a-Si3N4 with 4.3 NH2/nm² and 4.3 NH/nm², reaction Si(NCO)4 → SiC4N4O4* (in which the surface's Si-N bond parts), cell footprint 1.16 nm², gas pressure set to 10 Pa by transition-state theory on optB88-vdW//r²SCAN+rVV10 (remark: r2SCAN+rVV10 missed its lab check on sticking probabilities; its edge-sharing tetrahedra may be unusually reactive; one patch of a glass that a learned potential made; the adsorbed and transition states count from slightly different forms of the surface; the reference surface relaxed to a lower form; the slab has a lower form; the surface rearranged as it relaxed; with estimated vibrations) => log10[k(250 °C)/s⁻¹] for the adsorbed precursor state reacting 3.9
bare TiN(100), MoCl5 adsorbed on a full inhibitor layer of diethyl disulfide (bound by Et2S2 → 2 C2H5S*; 2.8 per nm²), 1.78 nm² cell by r²SCAN+rVV10 (remark: not checked against measurements; its electronic state is in doubt; the adsorbed precursor is ionized, so this holds only at about one per cell) => adsorption energy of the intact molecule, negative when bound -1.58 eV
bare Cu(111), reaction [C6H5N]H* + Cu(hfac)2 → [C6H5N]Cu(hfac)* + Hhfac (Cu(hfac)2 = bis(hexafluoroacetylacetonato)copper) at a full inhibitor layer of aniline (bound by aniline → C6H6N* + ½ H2; 5.4 per nm²), 1.48 nm² cell by rev-vdW-DF2//r²SCAN+rVV10 (remark: not checked against measurements; a lower path may exist; from a constrained structure, not a true saddle) => TS energy relative to separated reactants 5.21 eV
clean Co(0001) surface, reaction [C5H14NSi]* + CoCp(CO)2 → C5H5* + [C5H14NSi]Co(CO)2* (CoCp(CO)2 = dicarbonyl(cyclopentadienyl)cobalt) at a full inhibitor layer of (dimethylamino)trimethylsilane (bound by SiMe3(NMe2) → SiC5H14N* + ½ H2; 2.0 per nm²), 1.47 nm² supercell by rev-vdW-DF2//r²SCAN+rVV10 (remark: not checked against measurements) => final-state energy with products adsorbed, relative to reactants at infinite separation -1.11 eV
clean W(110) surface, reaction MoCp2H2 → C10H11Mo* + H* (by C-H scission; MoCp2H2 = bis(cyclopentadienyl)dihydridomolybdenum) at a full inhibitor layer of aniline (bound by aniline → C6H6N* + ½ H2; 2.7 per nm²), cell footprint 1.48 nm², gas pressure set to 10 Pa by transition-state theory on optB88-vdW//r²SCAN+rVV10 (remark: not checked against measurements; an unconfirmed saddle; the inhibitors move aside, over an unknown barrier; with estimated vibrations) => log10[k(250 °C)/s⁻¹] for the adsorbed precursor state reacting -0.6
wurtzite CoO(0001) with 5.7 bridging OH per nm² (a model of cobalt's native oxide), reaction O-H* + HfCp2Me2 → O-Hf(C5H5)2Me* + CH4 (HfCp2Me2 = bis(cyclopentadienyl)dimethylhafnium), 1.40 nm² cell, gas at 10 Pa by transition-state theory on rev-vdW-DF2//r²SCAN+rVV10 (remark: this method missed its lab check on sticking probabilities; an approximate top, which may be no true saddle; the saddle covers only part of the step; this method nearly closes the oxide's gap) => log10(net TOF / s⁻¹) at 150 °C, without competing reactions -0.3, log10(net TOF / s⁻¹) at 250 °C, without competing reactions -0.7, log10(net TOF / s⁻¹) at 350 °C, without competing reactions -0.9, log10(net TOF / s⁻¹) at 450 °C, without competing reactions -1.1
α-cristobalite SiO2(101) surface with a single-silanol density of 4.9 nm⁻², bis(ethylbenzene)molybdenum adsorbed, 1.63 nm² supercell by optB88-vdW//r²SCAN+rVV10 (remark: not checked against measurements) => adsorption energy of the intact molecule, negative when bound -1.21 eV
amorphous HfO2 with 6.7 OH per nm², carrying the product of O-H* + Ru(C6H6)(chd) → O-Ru(C6H6)(chd·H)*, reaction Ru(C6H6)(chd·H)* + H2 → RuH(C6H6)* + chd·H2, 1.19 nm² cell by r²SCAN+rVV10 (remark: not checked against measurements; one patch of a glass that a learned potential made) => ΔE_r for non-interacting reactants going to non-interacting products, with the surface annealed -0.17 eV
Ge(100) (2×1) reconstructed surface with every dimer atom capped by one H, reaction Ge-H* + Hf(NMe2)4 → Ge-NMe2* + HfH(NMe2)3 (Hf(NMe2)4 = tetrakis(dimethylamido)hafnium), cell footprint 1.28 nm², gas pressure set to 10 Pa by transition-state theory on ωB97M-V//r²SCAN+rVV10 (remark: r2SCAN+rVV10 missed its lab check on sticking probabilities; a lower path may exist; with estimated vibrations) => log10[k(250 °C)/s⁻¹] for the adsorbed precursor state reacting 3.3
clean Ru(0001) surface, reaction HfCp2Me2 → C12H15Hf* + H* (by C-H scission; HfCp2Me2 = bis(cyclopentadienyl)dimethylhafnium) at a full inhibitor layer of bis(dimethylamino)dimethylsilane (bound by SiMe2(NMe2)2 → SiC6H17N2* + ½ H2; 1.9 per nm²), less one molecule per cell,, 1.57 nm² supercell by r²SCAN+rVV10 => Bader charge of the reacting Ru atom at the transition state 0.04 e, Bader charge of the reacting C atom at the transition state -0.31 e, Bader charge of the reacting H atom at the transition state -0.04 e
clean Pt(111) surface, reaction Ru(tmm)(CO)3 → C7H5O3Ru* + H* (by C-H scission; Ru(tmm)(CO)3 = tricarbonyl(trimethylenemethane)ruthenium) at a full inhibitor layer of butylphosphonic acid (bound by BuPO3H2 → PC4H10O3* + ½ H2; 4.8 per nm²), less one molecule per cell,, cell footprint 1.67 nm², gas pressure set to 10 Pa by transition-state theory on rev-vdW-DF2//r²SCAN+rVV10 (remark: not checked against measurements; an unconfirmed saddle; the reference layer relaxed to a lower form; with estimated vibrations) => Arrhenius activation energy E_a with the adsorbed state as initial state, T = 250 °C 1.66 eV, log10[k(250 °C)/s⁻¹] for the adsorbed precursor state reacting -4.3, log10 of the rate constant of the reverse reaction in s⁻¹ at 250 °C -6.1, log10 of the reactive sticking probability at 250 °C -16.9
dimerized Si(100)-(2×1) slab bearing one NH2 per dimer along one side of the row and one H per dimer along the other, HfCl4 adsorbed on a full inhibitor layer of butanethiol (bound by BuSH + NH2* → C4H9S* + NH3; 3.4 per nm²), 1.18 nm² supercell by r²SCAN+rVV10 => minimum Hf(molecule)–S(inhibitor) distance 2.80 Å, z(Hf, precursor) − z(top heavy atom, undisturbed layer) -1.3 Å